Crystal	Symmetry	Case	Functional	Result
β-Nb2C	P-31m	-	MS-PBEl	average DOS within approximately ±0.4 eV of the Fermi level 0.460 states/eV per atom
copper(II) aluminate spinel	-	W atom occupying an Al lattice site, sublattice concentration 1/16	MS1	average DOS within approximately ±0.4 eV of the Fermi level 0.224 states/eV per atom; spin polarisation in the vicinity of the Fermi level -97.44 %; total spin moment per cell 5 Bohr magnetons; maximum site-projected spin moment 0.518 Bohr magnetons
silver tin bismuth telluride Ag2SnBiTe4	P2/m	neutral Ag-on-Sn antisite defect, simulation box of 32 atoms	DFT (r2SCAN)	average DOS within approximately ±0.4 eV of the Fermi level 0.352 states/eV per atom
La-Rh-Al compound LaRhAl11	P-1	neutral Rh self-interstitial, simulation box of 26 atoms	r2SCAN+rVV10	average DOS within approximately ±0.4 eV of the Fermi level 0.361 states/eV per atom
Y-Ag-Al compound YAg8Al4	C2/m	Pb atom occupying an Ag lattice site (12-fold site), sublattice concentration 1/16	GAM	average DOS within approximately ±0.4 eV of the Fermi level 0.308 states/eV per atom
GaIr2NiZn2Zr3	Cm	neutral Ni-on-Zn antisite defect, simulation box of 27 atoms	DFT (PBEsol)	average DOS within approximately ±0.4 eV of the Fermi level 0.682 states/eV per atom
Ti-Mo-Mn compound TiMoMn4	F-43m	neutral Mn-on-Ti antisite defect, simulation box of 24 atoms	DFT (r2SCAN)	average DOS within approximately ±0.4 eV of the Fermi level 0.949 states/eV per atom; spin polarisation in the vicinity of the Fermi level 27.75 %; total spin moment per cell 23.7 Bohr magnetons; maximum site-projected spin moment 3.493 Bohr magnetons
BiSb2Te4	R-3m	neutral Bi monovacancy, simulation box of 28 atoms	r2SCAN+D3(BJ)	average DOS within approximately ±0.4 eV of the Fermi level 0.229 states/eV per atom
zirconium telluride Zr5Te4	I4/m	Y atom occupying a Zr lattice site (12-fold site), sublattice concentration 1/15	r2SCAN+rVV10	average DOS within approximately ±0.4 eV of the Fermi level 0.680 states/eV per atom
Pt-Zn-Al compound Pt6Zn8Al	R-3	neutral H interstitial, simulation box of 30 atoms	DFT (LDA)	average DOS within approximately ±0.4 eV of the Fermi level 0.358 states/eV per atom
NbPt12Zn3	P4/mmm	neutral Pt-on-Zn antisite (site 2 of 2), 32-atom cell	DFT (r2SCAN)	average DOS within approximately ±0.4 eV of the Fermi level 0.729 states/eV per atom
Zr-Ni-Sn compound Zr2Ni3Sn2	R3m	neutral Sn monovacancy (7-fold site), simulation box of 28 atoms	r2SCAN+SOC	average DOS within approximately ±0.4 eV of the Fermi level 0.469 states/eV per atom
Nb3Mo3AgAl	R3	-	optB88-vdW	average DOS within approximately ±0.4 eV of the Fermi level 1.093 states/eV per atom
Sr-Rh-Ga compound Sr2RhGa	R3m	Li atom occupying a Ga lattice site, sublattice concentration 1/7	DFT (r2SCAN)	average DOS within approximately ±0.4 eV of the Fermi level 0.660 states/eV per atom
MoP2 (molybdenum diphosphide)	Cmc2_1	Li atom occupying a Mo lattice site, sublattice concentration 1/12	SOGGA	average DOS within approximately ±0.4 eV of the Fermi level 0.200 states/eV per atom
Ca-La-Zn compound CaLa2Zn3	P4/mmm	-	TM	average DOS within approximately ±0.4 eV of the Fermi level 0.839 states/eV per atom